r²SCAN+rVV10 with HSE06 band edges predicts that F$\bar{4}$3m GaAs(111)B/Pnma YCuS$_2$(001), fit 2 has a hole barrier from GaAs into YCuS$_2$ of 1.67 eV and an electron barrier from YCuS$_2$ into GaAs of 0.328 eV.